Crystal & Symmetry & System & expt. & Functional & Remark & Result \\
\hline
LaZnGe2 & P21/m & (11-2) surface & - & DFT (r2SCAN) & - & specific surface energy 0.7 J/m^2 \\
AgCuHgSnS$_{4}$ & #82 & - & - & hybrid DFT (HSE06) & - & calculated energy gap 0.8 eV \\
Ba2NiRuO6 & Fm-3m & - & - & DFT (r2SCAN) & - & ΔH$_{f}$ -2.0 eV atom⁻¹ \\
Fe$_{5}$SiB$_{2}$ (001) surface & #140 & - & - & DFT (r2SCAN) & - & specific surface energy 2.3 J/m^2 \\
Na2MgSnTe4 & I-42m & - & - & r2SCAN+rVV10 with independent particles and G0W0's gap, where absorption reaches 1 per μm & by direct transitions alone, 0.84 eV above the indirect gap & absorption onset (α = 1 μm⁻¹) 2.51 eV \\
InZr$_{4}$N$_{3}$ & #194 & - & - & DFT (r2SCAN) & - & root-mean-square Fermi speed ⟨v_F²⟩^(1/2) 3.63 10⁵ m/s; unscreened plasma frequency along a 2.42 eV; b-axis plasma frequency 2.42 eV; unscreened plasma frequency along c 2.56 eV \\
schiavinatoite (NbBO$_{4}$) & - & - & - & r2SCAN, quasi-harmonic to first order & - & average linear CTE at room temperature (r2SCAN) 3.3 10⁻⁶/K; r²SCAN mean coefficient of linear thermal expansion (CLTE) between 300 and 1000 K 4.9 10⁻⁶/K; r2SCAN Grüneisen parameter γ at room temperature 0.94; r2SCAN thermal pressure coefficient at room temperature 2.63 MPa/K \\
Mg$_{2}$HgTe$_{3}$ & #9 & - & - & DFT (r2SCAN) & - & calculated Kane energy at the minimum direct band gap 6.64 eV \\
NdAl₂Ge₂(101̄1) surface & P3̄m1 & - & - & r2SCAN+rVV10 & - & specific surface energy 0.9 J/m^2 \\
Ca2Au6Si3 & R-3c & (11-26) surface & - & DFT (r2SCAN) & - & vacuum work function 4.2 eV \\
Rb$_{3}$SbSe$_{4}$ & #62 & - & - & r2SCAN+rVV10 & - & a-axis lattice thermal conductivity at room temperature (r2SCAN, phonon BTE) 0.35 W/(m·K); r2SCAN lattice thermal conductivity κ$_{L}$ in the b direction at room temperature from the phonon Boltzmann equation 0.38 W/(m·K); c-axis lattice thermal conductivity at room temperature from the Boltzmann transport equation with r2SCAN 0.29 W/(m·K); r2SCAN BTE mean free path Λ$_{50}$ at 50% thermal conductivity accumulation at room temperature 10.3 nm; average lattice thermal conductivity κ$_{L}$ at room temperature without isotope scattering (Boltzmann transport equation, r2SCAN) 0.34 W/(m·K); τ$_{4ph}$⁻¹/τ$_{tot}$⁻¹ for heat-carrying modes (r2SCAN-BTE, T = 300 K) 13.2 % \\
cubic perovskite caesium calcium fluoride & #221 & - & - & hybrid DFT (HSE06) & - & calculated energy gap 9.2 eV \\
Sc$_{6}$SbSe$_{5}$ & #12 & - & - & DFT (r2SCAN) & - & magnetization M 0.0 Bohr magnetons per atom \\
Hf$_{2}$Se (dihafnium selenide) & #194 & - & - & r2SCAN, with independent particles & - & 365 nm k value of the film 1.88; film n at 365 nm 3.01 \\
Mg$_{2}$Al$_{2}$Se$_{4}$S & #164 & - & - & an optimally tuned hybrid (PBE-based) & - & tuned short-range Fock exchange fraction α 40.4 %; second central moment of the Wannier function used in the tuning procedure 2.21 Å² \\
LaGe (lanthanum monogermanide) & #63 & - & - & DFT (r2SCAN) & - & volumetric mass density 6.52 g/cc; formation energy ΔE$_{cp}$ relative to the most competing phases -11 meV/atom; cohesive energy of the solid 4.85 eV atom⁻¹; electronic density of states at the Fermi level N(E$_{F}$) 0.63 per eV per atom \\
Ba$_{3}$SnN & #194 & - & - & hybrid DFT (HSE06) & - & calculated energy gap 0.0 eV \\
BaLaSmCuO$_{5}$ & #65 & - & - & Boltzmann equation in r2SCAN+U & without scattering by spins & κ$_{lat}$ anisotropy ratio (max/min) at room temperature from BTE calculations using r2SCAN with a Hubbard U correction 1.27; κ$_{lat}$ along the lowest-conductivity axis (T = 300 K, BTE, r²SCAN+U) 2.74 W/(m·K); r2SCAN+U direction-averaged lattice thermal conductivity κ$_{L}$ at room temperature 3.05 W/(m·K) \\
KCu$_{4}$Se$_{3}$ & #123 & - & - & phonons alone in r2SCAN, at 300 K & - & electron mean free path λ at room temperature (r2SCAN) 4.4 nm \\
CuZnW2O8 & P-1 & - & - & r2SCAN+U with independent particles and r2SCAN+U's gap, where absorption reaches 1 per μm & 0.32 eV above the gap & absorption onset (α = 1 μm⁻¹) 1.40 eV \\
CdSbS$_{2}$Br & #12 & - & - & HSE06+D3 & - & ΔH$_{f}$ -0.6 eV atom⁻¹ \\
Co3Sn2 & Pnma & - & - & DFT (r2SCAN) & - & volumetric mass density 9.00 g/cc; formation energy ΔE$_{cp}$ relative to the most competing phases 96 meV/atom; cohesive energy of the solid 4.04 eV atom⁻¹; electronic density of states at the Fermi level N(E$_{F}$) 0.63 per eV per atom \\
CaAl2O4 & P21/m & - & - & Boltzmann equation in r2SCAN & - & r2SCAN BTE coherent share of κ$_{lat}$ at room temperature 3.25 %; ratio of κ$_{L}$ in the most conductive direction to that in the least conductive at room temperature (Boltzmann transport, r²SCAN) 1.78; worst-direction phonon thermal conductivity k$_{ph}$ at room temperature (Boltzmann transport, r2SCAN) 12.14 W/(m·K); mean relative phonon linewidth at room temperature (BTE, r2SCAN) 1.06 %; r2SCAN direction-averaged lattice thermal conductivity κ$_{L}$ at room temperature 16.67 W/(m·K) \\
Zr$_{3}$SiO$_{8}$ & #215 & - & - & DFT (r2SCAN) & - & electronic contribution to the dielectric constant from r2SCAN 4.67 \\
A15 Mo3Sn & Pm-3n & - & - & r2SCAN, at 300 K with vibrations & - & vibrationally corrected r²SCAN volume at room temperature 16.63 Å³ per atom \\
B20 chromium monosilicide & - & without spin polarization & CrSi (cubic, P213): density = 5.43 g/cm³ (theoretical density) & DFT (r2SCAN) & - & volumetric mass density 5.62 g/cc; cohesive energy of the solid 4.20 eV atom⁻¹; electronic density of states at the Fermi level N(E$_{F}$) 0.955 per eV per atom \\
Sr$_{3}$SbBO$_{3}$ & #194 & - & - & r2SCAN+rVV10 & - & volumetric mass density 4.41 g/cc; formation energy ΔE$_{cp}$ relative to the most competing phases -52 meV/atom; cohesive energy of the solid 5.55 eV atom⁻¹ \\
Ca2La3N4 & C2/m & - & - & optB86b-vdW & - & ΔH$_{f}$ -1.3 eV atom⁻¹ \\
Mg2MnF6 & P-31m & - & - & Boltzmann equation in r2SCAN+U+rVV10 & without scattering by spins & κ$_{lat}$ along the lowest-conductivity axis (T = 300 K, BTE, r²SCAN+U) 7.31 W/(m·K); κ$_{lat}$ anisotropy ratio (max/min) at room temperature from BTE calculations using r2SCAN with a Hubbard U correction 1.26; Tr(κ$_{ph}$)/3 at room temperature from the phonon Boltzmann equation at the r2SCAN+U level 8.60 W/(m·K); average lattice thermal conductivity at room temperature for a grain size of 20 nm (r2SCAN+U+rVV10) 4.33 W/(m·K) \\
La$_{2}$Au & #62 & - & - & Meep, on r2SCAN & - & ER of the wire-grid polarizer (WGP) at 248 nm 19.8 dB; optical transmission through the wire-grid polarizer (WGP) at 248 nm 43 % \\
AlGeSe & R-3m & - & - & hybrid DFT (HSE06) & - & average volume per atom 26 Å³ per atom \\
Al$_{2}$Si & #225 & - & - & DFT (r2SCAN) & - & volumetric mass density 2.49 g/cc; cohesive energy of the solid 3.70 eV atom⁻¹; electronic density of states at the Fermi level N(E$_{F}$) 0.394 per eV per atom \\